DFT results

gaseous Fe(CO)5, name: pentacarbonyliron | ωB97X-D3(BJ) | q_Hirshfeld(Fe) -0.07 e | least positive Hirshfeld partial charge among the CO ligands -0.01 e | Hirshfeld charge of the most positive CO ligand 0.05 e
gaseous Fe(CO)5⁻, doublet, anion of: pentacarbonyliron | ωB97X-D3(BJ) | q_Hirshfeld(Fe) -0.15 e | least positive Hirshfeld partial charge among the CO ligands -0.21 e | Hirshfeld charge of the most positive CO ligand -0.13 e | net Hirshfeld spin population at the Fe site 0.53 | min. Hirshfeld spin on one CO ligand 0.00 | max Hirshfeld ρ_spin on one CO ligand 0.45